Computed values

HfSb2 (P4/nmm), (111) surface by r2SCAN+rVV10 → surface energy γ 0.78 J m-2
cubic Al (P4132) by r2SCAN → shear modulus 21 GPa, elastic modulus (E) 57 GPa [experiment: Al (Fm-3m): shear modulus 27 GPa (99.5% pure); Al (fcc, Fm-3m): Young's modulus 70 GPa]
tetragonal CdZn2Sn3N6 (I-4), (114) facet by r2SCAN+rVV10 (remark: may be polar) → surface energy γ 2.10 J m-2
cubic Ti3Fe4Si (Im-3m) by r2SCAN → V/N 11.9 Å3/atom
Fe5Ir4Al (Cmmm) by r2SCAN → V/N 13.2 Å3/atom
cubic Lu5Se6S2 (P4332) by r2SCAN → bulk modulus B_0 41 GPa
cubic Ag2HgCl4 (Fd-3m) by r2SCAN+rVV10 → theoretical density 5.36 g cm⁻³, energy relative to competing phases 31 meV atom⁻¹, cohesive energy (E_coh) 2.48 eV atom⁻¹
MgBeAl2Si2N6 (P1) by r2SCAN0 → calculated smallest direct band-gap energy E_g,dir 7.55 eV, theoretical density 3.26 g cm⁻³, energy relative to competing phases 47 meV atom⁻¹